Simulation summary

| formula | space group | case | method | result |
|---|---|---|---|---|
| Hf4CN3 | Cmmm | at the lattice parameters of Ti4CN3 | r2SCAN meta-GGA | nearest-neighbor distance averaged over all atoms 2.127 Å; mean Hf-site bond distance (CN = 6) 2.131 Å |
| SiSSe | P2 | on the lattice of GeSSe | r2SCAN+D3(BJ) | nearest-neighbor distance averaged over all atoms 2.228 Å; mean Si-site bond distance (CN = 4) 2.248 Å |